According to DFT-LDA, Cd3ZnTe4 (cadmium zinc telluride) (space group No. 121) (remark: without LO-TO splitting) has a highest-frequency Γ mode without LO–TO splitting of 183 cm^-1.
At the BLYP level, Co2SnGe2 (cobalt tin germanide) (space group No. 164) shows a calculated electronic band gap of 0.00 eV.